Calculated properties

r²SCAN run on La5PdZn4 (P4/mmm) finished: shortest La–Pd bond length = 3.18 Å, shortest La–Zn bond length = 3.23 Å
r²SCAN run on SrPt4Si4 (I422, #97) finished: electric field gradient Vzz at Sr = 10.0 ×10²¹ V/m², ηQ(Sr) = 0.00, unsigned quadrupole coupling constant (QCC) of Sr = 73.8 MHz, highest NQR transition frequency for Sr = 12.3 MHz, electric field gradient Vzz at Si = 1.45 ×10²¹ V/m², ηQ(Si) = 0.26
r²SCAN run on ordered Zr0.75Ti0.25Fe2 (R3m, #160) finished: shortest Fe–Fe bond length = 2.47 Å, shortest Zr–Fe bond length = 2.87 Å, shortest Ti–Fe bond length = 2.89 Å
r²SCAN run on SrPd2SnP (P4/nmm) finished: color coordinate L* = 82, CIE 1976 a* coordinate = -12, CIELAB b* = 36, CIELAB chroma C* = 38
r²SCAN run on Ti2Rh2Zn3 (C2/m, #12) (remark: metallic, and in good metals electrons carry most of the heat) finished: bulk-to-shear modulus ratio = 2.53, speed of sound (longitudinal) = 5.02 km s⁻¹, shear wave velocity = 2.56 km s⁻¹, average sound velocity = 2.87 km s⁻¹, Debye temperature = 348 K, κph,min = 0.94 W/m·K
r²SCAN run on SrMg2MoN4 (Pmn21, #31) finished: unsigned quadrupole coupling constant (QCC) of Mg = 4.57 MHz, highest NQR transition frequency for Mg = 1.37 MHz, electric field gradient Vzz at Mo = -6.16 ×10²¹ V/m², ηQ(Mo) = 0.40, unsigned quadrupole coupling constant (QCC) of Mo = 3.28 MHz, highest NQR transition frequency for Mo = 0.954 MHz
r²SCAN run on Sc2Pt (Pnma) finished: spectral extent of optical hyperbolicity = 0.00 eV, avg. Im ε_inter for λ from 800 to 2500 nm = 28
r²SCAN run on Sc3RuGa2AlGe2 (Amm2, #38) finished: shortest Ru–Al bond length = 2.54 Å, shortest Ru–Ga bond length = 2.59 Å, shortest Al–Ge bond length = 2.60 Å, shortest Sc–Ru bond length = 2.77 Å